DFT results

compound & system & theory & remark & result \\
\hline
P on Se's site in free-standing monolayer 1T-ZrSe2 & - & HSE06 & a carrier spreads over the cell; such sites, shapes and spins missed their lab check & net magnetic moment from spin at q = 0 1 Bohr magnetons; d(P–Zr) to the nearest neighbour at q = 0 2.52 Å; atomic charge of P by Bader partitioning, total charge 0 -1.23 e \\
H_i near the SiO$_2$/GaN interfaces (polar faces of GaN) & 2.4 Å into the amorphous SiO2 from interface 2, the N face, (000-1), of GaN against SiO2, bonded to 1 O at charge +1, bonded to 1 Ga at charge -1 & HSE06 & one site in one model & net spin magnetic moment in charge state +1 0.00 Bohr magnetons; nearest-neighbor distance of the H atom, to O, charge state +1 1.033 Å; intrinsic atomic orbital (IAO) partial charge of H in charge state +1 0.40 e \\